We ran rVV10 on Hg₂SeTe (R3m) and found that its density of states within about 0.2 eV of the Fermi level is 0.537 states/eV per atom and its mean Fermi velocity is 4.429 10⁵ m/s.
We ran LDA+U on CuSc2O (R3m) (+3% biaxial strain in the (0001) plane) and found that its density of states within about 0.2 eV of the Fermi level is 0.708 states/eV per atom, its mean Fermi velocity is 2.626 10⁵ m/s, its energy relative to the unstrained cell is 11.55 meV/atom and its mean in-plane stress, positive in tension is 4.385 GPa.
When V₅Pd (Cmmm) (-1.5% uniaxial strain parallel to [001]) is calculated with WC, the density of states within about 0.2 eV of the Fermi level is 0.898 states/eV per atom.
We ran PBEsol on Y4SbS3 (Cmmm) and found that its density of states within about 0.2 eV of the Fermi level is 0.375 states/eV per atom, its shear modulus (Hill average) is 50.36 GPa, its Young's modulus (Hill average) is 127.3 GPa, its Poisson's ratio (Hill average) is 0.264, its longitudinal speed of sound in a polycrystal is 5.436 km/s and its transverse speed of sound in a polycrystal is 3.079 km/s.
When ZrRuSn (P-62m) (on the lattice of ZrRuAl) is calculated with WC, the density of states within about 0.2 eV of the Fermi level is 0.683 states/eV per atom and the largest spin moment on one atom is 0.000 μB.
When Sc₃InB₄ (Pmmm) is calculated with HSE06, the density of states within about 0.2 eV of the Fermi level is 0.283 states/eV per atom, the shear modulus (Hill average) is 119.9 GPa, the Young's modulus (Hill average) is 277.5 GPa, the Poisson's ratio (Hill average) is 0.157, the longitudinal speed of sound in a polycrystal is 7.877 km/s and the transverse speed of sound in a polycrystal is 5.023 km/s.
We ran WC on Mn₂Co₃Al (Cmmm) (under biaxial strain of +2.25% in the (100) plane, other dimensions fixed) and found that its density of states within about 0.2 eV of the Fermi level is 0.528 states/eV per atom, its spin polarisation near the Fermi level is 71.22 % and its largest spin moment on one atom is 2.859 μB.
When SnIn₂Se₂Te₂ (R3m) is calculated with r2SCAN+rVV10, the density of states within about 0.2 eV of the Fermi level is 0.224 states/eV per atom.
We ran vdW-DF-cx on MgYLu2O (P4/mmm) and found that its density of states within about 0.2 eV of the Fermi level is 0.552 states/eV per atom.
We ran HSE12s on ScAuAg (I4mm) (+1% uniaxial strain parallel to [110]) and found that its density of states within about 0.2 eV of the Fermi level is 0.294 states/eV per atom, its mean Fermi velocity is 6.638 10⁵ m/s, its energy relative to the unstrained cell is 1.136 meV/atom and its uniaxial stress, positive in tension is 1.882 GPa.
We ran HSE06 on Y₂CuAu (Fm3̄m) (at the lattice parameters of Y₂CuGa) and found that its density of states within about 0.2 eV of the Fermi level is 0.451 states/eV per atom and its mean Fermi velocity is 5.818 10⁵ m/s.
When TiFe₂Cr (P4/mmm) is calculated with PBEsol+SOC, the density of states within about 0.2 eV of the Fermi level is 1.247 states/eV per atom, the largest spin moment on one atom is 1.237 μB and the largest orbital moment on one atom, in size is 0.026 μB.